Simulation summary

V4GeC2P (space group P-6m2) / r²SCAN / CIE L* 76 / color coordinate a* 0.00 / CIELAB yellow-blue coordinate b* 6 / C* 6
Mg2FeO4 (space group Fd-3m) / r2SCAN+U / CIE L* 21 / color coordinate a* 48 / CIELAB yellow-blue coordinate b* -12 / C* 49
CoNi5Pt2 (space group I4/mmm) / r²SCAN / CIE L* 87 / color coordinate a* 1 / CIELAB yellow-blue coordinate b* 4 / C* 4
Sr2Pd12Cu5 (space group R-3m) / r²SCAN / CIE L* 77 / color coordinate a* 3 / CIELAB yellow-blue coordinate b* 2 / C* 3
GaZrS (space group P4/nmm) / r²SCAN / CIE L* 69 / color coordinate a* 5 / CIELAB yellow-blue coordinate b* 5 / C* 7
VWMo4 (space group Cmmm) / r²SCAN / CIE L* 80 / color coordinate a* 0.00 / CIELAB yellow-blue coordinate b* 0.00 / C* 1
MgTaN2 (space group P4/mmm) / r²SCAN / CIE L* 80 / color coordinate a* -2 / CIELAB yellow-blue coordinate b* 60 / C* 61
PdCu12Au3 (space group P4/mmm) / r²SCAN / CIE L* 85 / color coordinate a* 1 / CIELAB yellow-blue coordinate b* 8 / C* 8
HfCu4Be (space group R3m) / r²SCAN / CIE L* 85 / color coordinate a* -1 / CIELAB yellow-blue coordinate b* 5 / C* 5
La2MgAu3Zn4 (space group P-4m2) / r²SCAN / CIE L* 82 / color coordinate a* -2 / CIELAB yellow-blue coordinate b* 10 / C* 10
Y8PSe3S4 (space group R-3m) / r²SCAN / CIE L* 75 / color coordinate a* 2 / CIELAB yellow-blue coordinate b* 49 / C* 49
YRu2SiC (space group Cmcm) / r²SCAN / CIE L* 75 / color coordinate a* -2 / CIELAB yellow-blue coordinate b* 3 / C* 4
Ca2Au6In (space group P-3m1) / r²SCAN / CIE L* 88 / color coordinate a* -1 / CIELAB yellow-blue coordinate b* 5 / C* 6
Mn3Ga (space group Fm-3m) / r²SCAN / CIE L* 66 / color coordinate a* 8 / CIELAB yellow-blue coordinate b* -6 / C* 10
FePd (iron palladium) (space group P4/nmm) / r²SCAN / CIE L* 82 / color coordinate a* 1 / CIELAB yellow-blue coordinate b* 1 / C* 1
Y6Sb5Se (space group C2/m) / r2SCAN+rVV10 / CIE L* 68 / color coordinate a* 0.00 / CIELAB yellow-blue coordinate b* 1 / C* 1
Ca2Ni3RhGa4 (space group P-4m2) / r²SCAN / CIE L* 84 / color coordinate a* 0.00 / CIELAB yellow-blue coordinate b* 8 / C* 8
Ca2Pd4GeSb3 (space group P-4m2) / r²SCAN / CIE L* 79 / color coordinate a* -1 / CIELAB yellow-blue coordinate b* 33 / C* 33
NbMnIr2 (space group P4/mmm) / r²SCAN / CIE L* 81 / color coordinate a* -1 / CIELAB yellow-blue coordinate b* -1 / C* 1
IrAuZn (space group P4/nmm) / r²SCAN / CIE L* 83 / color coordinate a* 0.00 / CIELAB yellow-blue coordinate b* 4 / C* 4
La2Pd2Ga (space group P4/mbm) / r²SCAN / CIE L* 75 / color coordinate a* 3 / CIELAB yellow-blue coordinate b* 4 / C* 5
Zn2Ga6Al3 (space group R-3m) / r²SCAN / CIE L* 96 / color coordinate a* 0.00 / CIELAB yellow-blue coordinate b* 0.00 / C* 0.00
Tb4Rh7Sb6 (space group Im-3m) / r²SCAN / CIE L* 76 / color coordinate a* 2 / CIELAB yellow-blue coordinate b* 7 / C* 7
Ni3Sb2Se2 (space group C2/m) / r²SCAN / CIE L* 78 / color coordinate a* -1 / CIELAB yellow-blue coordinate b* 4 / C* 4
VCrMnAl (space group F-43m) / r²SCAN / CIE L* 75 / color coordinate a* 1 / CIELAB yellow-blue coordinate b* -5 / C* 5
Mg6Pd5Sb (space group Immm) / r²SCAN / CIE L* 85 / color coordinate a* -1 / CIELAB yellow-blue coordinate b* 3 / C* 3
Ga2GeSb (space group I-42d) / r2SCAN+rVV10 / CIE L* 56 / color coordinate a* -5 / CIELAB yellow-blue coordinate b* -9 / C* 10
Y3Pd4Si4 (space group Immm) / r²SCAN / CIE L* 75 / color coordinate a* 1 / CIELAB yellow-blue coordinate b* 20 / C* 20
Mn2FeRh (space group I-4m2) / r²SCAN / CIE L* 79 / color coordinate a* 1 / CIELAB yellow-blue coordinate b* 0.00 / C* 1
Ag2Ga2Sn (space group C2/m) / r²SCAN / CIE L* 89 / color coordinate a* 0.00 / CIELAB yellow-blue coordinate b* -1 / C* 1
CrMn2InN (space group P4/mmm) / r²SCAN / CIE L* 75 / color coordinate a* 3 / CIELAB yellow-blue coordinate b* 2 / C* 3
TiTa5Ru6 (space group Immm) / r²SCAN / CIE L* 79 / color coordinate a* 1 / CIELAB yellow-blue coordinate b* -3 / C* 3